cubic Sc2O3 (space group Ia-3), Zr on Sc's site next to interstitial H | DFT (r2SCAN) | binding energy Eb (energy released on pairing) for Zr_Sc¹⁺ + H_i¹⁺ -> (Zr_Sc–H_i)²⁺: -0.21 eV | binding energy Eb (energy released on pairing) for Zr_Sc¹⁺ + H_i¹⁻ -> (Zr_Sc–H_i)⁰: 0.45 eV | binding energy Eb (energy released on pairing) for Zr_Sc¹⁻ + H_i¹⁻ -> (Zr_Sc–H_i)²⁻: -0.06 eV
Zn4SeS3 (space group P-43m), Se-site F (F_Se), growth conditions giving the lowest defect formation energy | r²SCAN with HSE06 band edges | E_f(q = +1, EF = E_VBM): -0.51 eV | E_f(q = -1, EF = E_VBM): 4.17 eV
W0.5Au0.5 (space group Im-3m), random substitutional alloy | DFT (r2SCAN) (remark: The cell didn't keep the structure that is given, since its atoms lie 0.37 Å (rms) from their sites and it was strained by 9%, so its values are those of a distorted form) | ΔHf: 0.4 eV atom⁻¹
Cr3RhTe8 (space group R-3m) | r²SCAN+rVV10 | net magnetic moment of the monolayer: 7.55 μB per formula unit | overall nucleus-to-nucleus thickness of the 2D sheet: 3.38 Å | monolayer strain on release from the crystal: -2.9 % | centre-to-centre layer separation in the crystal: 6.40 Å | shortest interlayer contact: 3.89 Å
Y8SiSe4S3(10-11) slab (space group R-3m), 2 Y termination above SiSe2S | DFT (r2SCAN) | work function Φ: 2.7 eV
LaPS4 (space group I41/acd), H in an interstitial position (H_i) | hybrid DFT (HSE06) (remark: further charges may be stable) | E(1+/1-) - E_VBM: 2.43 eV | E_CBM - E(1+/1-): 1.11 eV
Cs2Ba3Cu2Sb2S10 (space group C2/m), S-site F (F_S), Wyckoff position 8j (0.17, 0.26, 0.23) | DD-RSH-CAM (remark: further charges may be stable) | E(1+/1-) - E_VBM: 1.39 eV | E_CBM - E(1+/1-): 1.70 eV | E(1-/3-) - E_VBM: 2.33 eV | E_CBM - E(1-/3-): 0.76 eV
Cs3IO5 (space group Cmcm), Cs-site Sr (Sr_Cs), defect on 8e at 0.27, 0, 0, at the chemical potentials of the phases the host would decompose to | r²SCAN with HSE06 band edges | E_f(q = +1, EF = E_VBM): -1.22 eV | E_f(q = 0, EF = E_VBM): 1.56 eV | E_f(q = -1, EF = E_VBM): 4.68 eV